Calculated properties

[r2SCAN meta-GGA] H_O-doped rutile-type GeO2 (P42/mnm) at 2.08% O-site occupancy (1.5×10^21 cm^-3), periodic dopants in the neutral charge state, lattice vectors of the r2SCAN-relaxed undoped host (remark: the same calculation in HSE06 missed its lab check): SOC-induced change in the optical effective mass (undoped host, rigid-band approximation, same electron concentration) = 0.0 %
[r2SCAN meta-GGA] ZnTe (F-43m) with Sb replacing 3.12% of the Te atoms (5.6×10²⁰ cm⁻³), ordered array of charge-neutral dopants, undoped lattice constants from r2SCAN+rVV10 (remark: the same calculation in HSE06 missed its lab check): Δm*_opt/m*_opt due to SOC (undoped host, rigid bands, same p) = 13 %
[r2SCAN meta-GGA] Cl_O-doped rutile-type GeO2 (P42/mnm) at 2.08% O-site occupancy (1.5×10^21 cm^-3), periodic dopants in the neutral charge state, lattice vectors of the r2SCAN-relaxed undoped host (remark: the same calculation in HSE06 missed its lab check): SOC-induced change in the optical effective mass (undoped host, rigid-band approximation, same electron concentration) = 0.0 %
[r2SCAN meta-GGA] GaAlAs2 (P-4m2) with C on 3.12% of the As sites (6.8×10²⁰ cm⁻³), ordered alloy, periodic array of neutral dopants, at the undoped r2SCAN lattice (remark: the same calculation in HSE06 missed its lab check): Δm*_opt/m*_opt due to SOC (undoped host, rigid bands, same p) = 23 %
[r2SCAN meta-GGA] tantalum-doped c-SrTiO3 (Pm-3m) (Ta on 6.25% of Ti sites, 1.0×10²¹ Ta atoms per cm³), periodic dopants in the neutral charge state, lattice vectors of the r2SCAN-relaxed undoped host (remark: the same calculation in HSE06 missed its lab check; forms that distort the whole host were lower): SOC-induced change in the optical effective mass (undoped host, rigid-band approximation, same electron concentration) = 1 %
[r2SCAN meta-GGA] cubic SrTiO3:Cl (Pm-3m) with Cl_O on 1.23% of O sites, 6.2×10²⁰ cm⁻³, periodic dopants in the neutral charge state, lattice vectors of the r2SCAN-relaxed undoped host (remark: the same calculation in HSE06 missed its lab check; forms that distort the whole host were lower): SOC-induced change in the optical effective mass (undoped host, rigid-band approximation, same electron concentration) = 2 %
[r2SCAN meta-GGA] GaP (F-43m) with S on 3.12% of the P sites (7.7×10²⁰ cm⁻³), periodic array of neutral dopants, at the undoped r2SCAN lattice (remark: the same calculation in HSE06 missed its lab check): SOC-induced change in the optical effective mass (undoped host, rigid-band approximation, same electron concentration) = 0.0 %